First-principles data

Fe2VO5 [P21/c]
functional: r²SCAN+U
formation enthalpy: -1.94 eV atom⁻¹

Fe<sub>3</sub>TaSe<sub>5</sub> [P-1, no. 2]
functional: r²SCAN+rVV10
formation enthalpy: -0.53 eV atom⁻¹

Mn<sub>2</sub>IF<sub>3</sub> [C2, no. 5]
functional: r²SCAN+U
formation enthalpy: -2.26 eV atom⁻¹

Cd<sub>4</sub>BeO<sub>5</sub> [Cmc2<sub>1</sub>, no. 36]
functional: r2SCAN meta-GGA
formation enthalpy: -1.54 eV atom⁻¹

Fe<sub>2</sub>GeO<sub>5</sub> [Pbam, no. 55]
functional: HSE06 hybrid DFT
formation enthalpy: -1.71 eV atom⁻¹

CaAgCuCl<sub>4</sub> [Pnma, no. 62]
functional: r2SCAN meta-GGA
formation enthalpy: -1.48 eV atom⁻¹

Li2SnTe3 [Cmc21]
functional: r²SCAN+rVV10
formation enthalpy: -0.66 eV atom⁻¹

CoCu<sub>2</sub>GeAs<sub>3</sub> [P-1, no. 2]
functional: r²SCAN+rVV10
formation enthalpy: -0.07 eV atom⁻¹